Computed values

At the GLLB-SC level, AlGaS4Zn in #82 shows an electron effective mass of 0.29 m0. According to GLLB-SC, I2KTl in #166 (under 2 GPa pressure) has an electron effective mass of 0.44 m0. According to DFT-PBEsol, YVO4 in I41/amd has an electron effective mass of 1.11 m0. According to rVV10, wurtzite AlAs in #186 (+2% axial strain along [0001] at fixed cross-section) has an electron effective mass of 0.09 m0. As measured, unstrained AlAs (F-43m) has an electron mass of 0.71 m_e (low temperature). According to r2SCAN+D4, ordered BeZnS0.5Te1.5 in #160 has an electron effective mass of 0.21 m0. According to DFT (LDA), CO2 in #62 (under 1 GPa pressure) has an electron effective mass of 0.96 m0. According to r2SCAN+D3(BJ), montroydite (HgO) in #62 (-2.4% axial strain along [010] at fixed cross-section) has an electron effective mass of 1.21 m0. At the DFT-PBEsol level, ordered Mg0.25Zn0.75Se0.75Te0.25 in #160 shows an electron effective mass of 0.11 m0. At the mTASK level, C10H10FeN4O10 in #2 (under 1.5 GPa pressure) shows an electron effective mass of 3.62 m0. At the GLLB-SC level, Sc2S2Se in Immm (+1.5% shear strain between [001] and [100]) shows an electron effective mass of 0.49 m0. At the DFT (r2SCAN) level, Cd2Se4SnZn in #1 shows an electron effective mass of 0.57 m0. According to r2SCAN+D3(BJ), O2SSeTe2 in #6 ((001) plane strained biaxially by +2%, remaining dimensions unchanged) has an electron effective mass of 0.27 m0. According to GFN1-xTB (tight binding), WMoSSe3 in P21/m (at 1.5 GPa) (remark: doubtful) has an electron effective mass of 0.73 m0. According to DFT-PBEsol, LiYbTe2 in R-3m has an electron effective mass of 0.35 m0. At the EV93 level, B2F2O3Sr in #157 shows an electron effective mass of 0.57 m0. At the MS2 level, half-Heusler GePtTi (+1.2% shear deformation between [001] and [110]) (remark: doubtful) shows an electron effective mass of 0.58 m0.